DFT results

Within CCSD(T)//ωB97X-D3(BJ), the electron-attachment-induced fragmentation of vapor-phase MoOBr into MoBr⁻ and neutral O (remark: not checked against measurements; some of this molecule's thresholds have a large triples correction) is found to have a thermochemical threshold energy at 0 K of 4.94 eV.
the gas-phase dissociative electron attachment e⁻ + AlMe2(SH) → AlMe(SH) + CH3⁻ was studied in r2SCAN-D4//ωB97X-D3(BJ) (remark: not checked against measurements), where its thermochemical threshold energy at 0 K equals 3.36 eV.
the gas-phase dissociative electron attachment e⁻ + Ta(vinyl)F4 → Ta(vinyl)F3 + F⁻ was studied in r2SCAN-D4//ωB97X-D3(BJ) (remark: not checked against measurements), where its thermochemical threshold energy at 0 K equals 2.86 eV.
Within ωB97M-V//ωB97X-D3(BJ), the gas-phase dissociative ionization e⁻ + Si(iPr)Cl2 → SiCl2⁺ + iPr + 2 e⁻ (remark: not checked against measurements) is found to have a thermochemical threshold energy at 0 K of 11.24 eV.